With DFT-HSE06, we obtain for the FeTi2Si2 (010) surface [No. 12] (7.5 Å thick film) a work function of 4.24 eV.

Calculations on a neutral Al vacancy (site 3 of 3) in Ca2YAl9 [R-3m] (48-atom cell) with DFT-PBEsol yield a density of states within about 0.4 eV of the Fermi level of 0.436 states/eV per atom.

Calculations on the In3Se2 (10-11) surface [No. 166] (10.5 Å thick film) with DFT-r2SCAN yield a density of states within about 0.2 eV of the Fermi level of 0.230 states/eV per atom.

With DFT-HSE06, we obtain for BeSiSb2 [No. 122] (remark: doubtful: it includes the strain energy of another functional's geometry) an energy of formation of 0.02 eV per atom.

Calculations on FrAgS [Cmcm] with PET-MAD-S 1.6 (machine-learned potential) yield a bulk modulus of 12 GPa.

Calculations on the point defect Ga_Hf^× (site 2 of 2) in Hf4GaAsN2 [No. 187] (32 atoms per supercell) with DFT-PBEsol yield a mean outward shift of the defect site's first shell of neighbours of 0.081 Å and a largest shift of a host atom of 0.241 Å.

Calculations on the TiWN2 (11-20) surface [No. 156] (4.6 Å thick film) with optB88-vdW yield a density of states within about 0.2 eV of the Fermi level of 0.424 states/eV per atom.

With PET-OMat-S (machine-learned potential), we obtain for Sc3InTi2Zn2N2 [Fmmm] a bulk modulus of 104 GPa.